Formula	Symmetry	Method	Remark	Structural energy difference relative to the R3 form [meV/atom]
zinc-blende SiGe	-	PW91	doubtful: it includes the strain energy of another functional's geometry	-156.1
TiW	Pm3̄m	PET-OMat-S (machine-learned potential)	-	45.28